Simulation summary

1. surface reaction CCHCHCCHC_ads → CHCCHCHC_ads + C<sub>ads</sub> over Ru(10-11): harmonic transition-state theory on r²SCAN+rVV10//rev-vdW-DF2 (remark: the same calculation in rev-vdW-DF2 missed its lab check on barriers; the barrier may be too low, as DFT didn't follow the whole path) log10 k<sub>fwd</sub> (s⁻¹) at 200 °C -0.5, log10 k<sub>fwd</sub> (s⁻¹) at 300 °C 2.0, log10 k<sub>fwd</sub> (s⁻¹) at 400 °C 3.7, log10(k<sub>rev</sub>/s⁻¹) at 300 °C, per site at unit coverages -0.1